Simulation summary

When randomly distributed Si_Co substitutional defects in Co2Si (Pnma) (6.2 per 100 lattice sites, or 9% of the Co sites, begun with parallel moments) is calculated with DFT-PBEsol (remark: any ferromagnetism of this host is weak, and may not be real), the mean absolute value of the on-site magnetic moments mi is 0.12 μ_B and the largest absolute magnetic moment on any atom is 0.56 μ_B.